Computed values

## gaseous BEtCl, name: chloro(ethyl)boron
r2SCAN-D4//ωB97X-D3(BJ) results
first adiabatic ionization energy: 6.69 eV

## gaseous IrO2F, name: fluorodioxoiridium
r2SCAN-D4//ωB97X-D3(BJ) results
remark: not checked against measurements
first adiabatic ionization energy: 10.53 eV
EA_vert: 2.12 eV
EA_ad: 2.53 eV
vertical detachment energy of the anion: 2.72 eV

## gaseous BF3, name: boron trifluoride
r2SCAN-D4//ωB97X-D3(BJ) results
first adiabatic ionization energy: 14.80 eV

## gaseous AlMe2(tBu), name: (tert-butyl)dimethylaluminium
r2SCAN-D4//ωB97X-D3(BJ) results
first adiabatic ionization energy: 7.36 eV

## gaseous Rh(CO)2(NO), name: dicarbonyl(nitrosyl)rhodium
ωB97M-V//ωB97X-D3(BJ) results
remark: not checked against measurements; unsure, as CCSD(T) disagrees
first adiabatic ionization energy: 7.91 eV

## gaseous RuF3Cl, name: chlorotrifluororuthenium
ωB97M-V//ωB97X-D3(BJ) results
remark: not checked against measurements; a ground state's spin is unsure
first adiabatic ionization energy: 10.82 eV
EA_vert: 4.19 eV
EA_ad: 4.67 eV

## gaseous In(NEtMe)2, name: bis(ethylmethylamido)indium
PBE0-D3(BJ)//ωB97X-D3(BJ) results
remark: not checked against measurements; the ion is at best metastable
first adiabatic ionization energy: 6.03 eV

## gaseous RhOBr, name: bromooxorhodium
ωB97M-V//ωB97X-D3(BJ) results
remark: not checked against measurements; a ground state's spin is unsure
first adiabatic ionization energy: 9.81 eV

## gaseous Ni(CO)3, name: tricarbonylnickel
B2GP-PLYP-D3(BJ)//ωB97X-D3(BJ) results
remark: this method's mean absolute error is over its lab check's limit; the double hybrid and the other functionals disagree
first adiabatic ionization energy: 9.56 eV

## gaseous CH3CHCH2CH2P(O)(OH)2
ωB97M-V//ωB97X-D3(BJ) results
remark: not checked against measurements
adiabatic ionization energy (rearranged cation): 5.52 eV

## gaseous ZnEt(OMe2), name: (dimethyl ether)(ethyl)zinc
ωB97M-V//ωB97X-D3(BJ) results
remark: not checked against measurements
first adiabatic ionization energy: 5.10 eV

## gaseous APTES, name: (3-aminopropyl)triethoxysilane
r2SCAN-D4//ωB97X-D3(BJ) results
first adiabatic ionization energy: 7.51 eV